Tl on Si's site at the extrinsic stacking fault on (111) in SiC [F-43m] (charge -1) was studied in HSE06 on r2SCAN geometries (remark: not checked against measurements), where its dopant segregation energy at the site closest to the fault plane, taken from the side of the polar fault with the lower dopant energy, negative values meaning segregation is favored equals 0.134 eV and its dopant segregation energy at the most favorable site near the fault, taken from the side of the polar fault with the lower dopant energy, negative values meaning segregation is favored equals -0.024 eV.

Within B2GP-PLYP-D3(BJ)//ωB97X-D3(BJ), gaseous BMe2(NHtBu) (name: (tert-butylamino)dimethylborane) is found to have an ionisation energy (vertical) of 9.30 eV.

a Ge dangling bond (backed by two Ge and one O) with added H near the interface of Al2O3 on Ge(001) (0.8 Å into the Ge from interface 1, the upper (001) face of Ge against Al2O3) was studied in HSE06 (remark: one site in one model), where its spin-only total magnetic moment of the supercell, charge state 0 equals 0.00 μ_B.

The Vac_N–Si_N center in β-Si3N4 (charge -1, spin 1/2, on the N site with 3 Si at a mean 1.74 Å and the N site with 3 Si at a mean 1.74 Å, about C1 symmetry, nucleus: N with 3 Si at 1.71 to 1.77 Å, 4.65 Å from the atom with the most spin) was studied in r2SCAN on HSE06 geometries (remark: this charge is never the stable one; in a test radical the isotropic part was over 25% off the all-electron value), where its ¹⁴N isotropic hyperfine coupling constant equals 11.4 MHz and its ¹⁴N dipolar HFCC A_dip (A∥ = A_iso + 2A_dip) equals 2.19 MHz.

A Zn atom (neighbours O at 1.85, 1.90 and 1.92 Å; nearest metal Zn at 2.72 Å; 1.73 Å from the defect) at an O vacancy (charge +2; the missing O was bonded to 2 In and 2 Zn; nearest metals Zn at 1.7 Å, In at 2.6 Å, Ga at 3.0 Å, Zn at 3.1 Å and Zn at 3.2 Å) in a-In–Ga–Zn–O with cation ratio In:Ga:Zn = 1:1:2 was studied in LAK on r2SCAN geometries (remark: such values missed their lab check; a learned potential made the glass; includes a lasting rearrangement of the glass), where its ⁶⁷Zn quadrupolar coupling constant C_Q equals 58.9 MHz and its asymmetry parameter η of the electric field gradient tensor equals 0.23.

Within r2SCAN+rVV10, monoclinic (P21/c) ZrO2 with Mg on 3.12% of the cation sites and compensating vacancies on 1.56% of the O sites (clamped to the polar phase's (001) plane at -2% biaxial strain, in its own lowest orientation, one quasi-random Zr31MgO63 cell) (remark: not checked against measurements) is found to have an energy difference from the polar Pca2_1 film, E − E_film(Pca2_1) of -22.7 meV per formula unit.

Within ωB97M-V//ωB97X-D3(BJ), the gas-phase dissociation IrMe(CO) → IrMe + CO (remark: not checked against measurements; unsure, as CCSD(T) disagrees; includes a large, rough spin-orbit shift) is found to have a BDE(0 K) of 1.88 eV.

HCl adsorbed on α-cristobalite SiO2(101) with 2.4 OSiMe3 and 2.4 OH per nm² (coverage 0.61 per nm², intact) was studied in HSE06-D3//r2SCAN+rVV10 (remark: not checked against measurements; distant slab atoms move, so it may depend on the cell's size; one of several forms of this termination), where its ΔE_ads (negative means binding) equals -0.49 eV.